First-principles data

Formula, Space group, Case, Theory, Remark, Result
W2Sb3O9(BO3), P1, -, "r2SCAN with independent particles and HSE06's gap, where absorption reaches 1 per μm", 0.43 eV above the gap, photon energy at α = 1 × 10⁴ cm⁻¹ 3.84 eV
CsCl-type LuPd, Pm-3m, -, GGA-PBEsol, -, mass density 12.01 g/cm^3; DOS(EF) 0.54 per eV per atom
Nb5B8F2, Immm, -, r²SCAN, -, "lowest Drude plasma frequency in any crystal direction 0.52 eV; highest Drude plasma frequency along any direction 6.45 eV; rms Fermi velocity 5.73 10⁵ m/s; bulk resistivity times mean free path, ρ0λ 12.3 10⁻¹⁶ Ω m²; best-axis ρλ product 7.3 10⁻¹⁶ Ω m²; ρ0λ along the worst transport axis 655.6 10⁻¹⁶ Ω m²"
tetragonal calcium chloride, P4_2/mnm, -, "r2SCAN, harmonic", -, "lowest zone-center optical phonon frequency from r2SCAN (imaginary modes shown as negative) -16 cm-1; frequency of the top phonon branch at Γ at the r2SCAN level, ignoring LO-TO splitting 253 cm-1; ω_min at cell-doubling q-points (r2SCAN, negative if imaginary) 34 cm-1; max. imag. phonon freq. (r2SCAN, listed as negative, 0 if none) -16 cm-1; upper limit of the r2SCAN phonon spectrum 319 cm-1"
cubic Ba2GaSbO6, Fm-3m, -, r²SCAN, -, calculated Kane energy EP of the lowest direct interband transition 0.00 eV
trigonal Cs6Hf3AsF15, P31m, -, r²SCAN, -, E_f -3.4 eV atom⁻¹
Mg6AuGa2, P-62m, "wavelength: 300, thickness: 10", "PBEsol, for the best-conducting or the mean polarisation", -, lowest plasmon energy (best-conducting or mean polarization) 11.72 eV
trigonal LaTh2Sb3, P-3m1, -, r²SCAN, -, mass density 8.06 g/cm^3; energy above the convex hull of competing phases 2 meV per atom; cohesive energy Ec 5.16 eV atom⁻¹; DOS(EF) 0.57 per eV per atom